{"compound": "dissociation of adsorbed CHCHCC into adsorbed CCHCC and an adsorbed H atom on Si-terminated PtSi(011) (axes b < a < c)", "method": "r²SCAN+rVV10//rev-vdW-DF2", "remark": "not checked against measurements", "ΔE_rxn (species adsorbed separately) [eV]": 0.71}
{"compound": "clean Mo(110)", "system": "reaction MoOCl4 → MoOCl3* + Cl* at a full inhibitor layer of butanethiol (bound by BuSH → C4H9S* + ½ H2; 5.9 per nm²), less one molecule per cell,, 1.54 nm² cell", "method": "rev-vdW-DF2//r²SCAN+rVV10", "remark": "not checked against measurements; the inhibitors move aside, over an unknown barrier", "E(adsorbed products) − E(separated reactants) [eV]": -4.47}
{"compound": "the reaction BH* → B* + H* on Rh(211)", "method": "rev-vdW-DF2", "remark": "not checked against measurements", "ΔE_rxn (species adsorbed separately) [eV]": -0.29}
{"compound": "clean Cu(111)", "system": "reaction [C2H4S]H* + RuO4 → [C2H4S]ORuO2(OH)* at a full inhibitor layer of ethanethiol (bound by EtSH → C2H5S* + ½ H2; 6.1 per nm²), 1.48 nm² cell", "method": "rev-vdW-DF2//r²SCAN+rVV10", "remark": "not checked against measurements; a product has no bond to the surface, and might desorb; other bonds change too", "E(adsorbed products) − E(separated reactants) [eV]": -1.22}